With optB86b-vdW, we obtain for K₂ZnI₂F₂ (I4/mmm, #139) a density of 4.23 g/cm³ and an energy above competing phases of 73 meV/atom.
Calculations on ordered Mg₀.₅Cd₁.₅F₃ (R32, #155) with r2SCAN+rVV10 yield a density of 5.08 g/cm³, an energy above competing phases of 142 meV/atom and a cohesive energy of 3.65 eV/atom.
With r2SCAN, we obtain for CaCd(SeCN)₄ (I4̄, #82) a density of 3.02 g/cm³, an energy above competing phases of 332 meV/atom and a cohesive energy of 4.60 eV/atom.
Calculations on LiPdZn₂ (Fm3̄m, #225) with r2SCAN yield a density of 7.39 g/cm³, an energy above competing phases of -24 meV/atom, a cohesive energy of 2.61 eV/atom and a states at Fermi level of 0.30 per eV per atom.
With r2SCAN+rVV10, we obtain for Ca₄NF₅ (Immm, #71) a density of 3.04 g/cm³, an energy above competing phases of 44 meV/atom and a cohesive energy of 5.26 eV/atom.
Calculations on Lu₂ScNiC₄ (Immm, #71) with r2SCAN yield a density of 8.70 g/cm³, an energy above competing phases of 57 meV/atom, a cohesive energy of 6.43 eV/atom and a states at Fermi level of 0.25 per eV per atom.
With r2SCAN, we obtain for SrPd₂Si₂ (P4/nmm, #129) a density of 6.39 g/cm³, an energy above competing phases of 30 meV/atom, a cohesive energy of 4.60 eV/atom and a states at Fermi level of 0.44 per eV per atom.
Calculations on SrCd3Ga2 (P6/mmm) with r2SCAN yield a density of 6.59 g/cm³, an energy above competing phases of 145 meV/atom, a cohesive energy of 1.98 eV/atom and a states at Fermi level of 0.30 per eV per atom.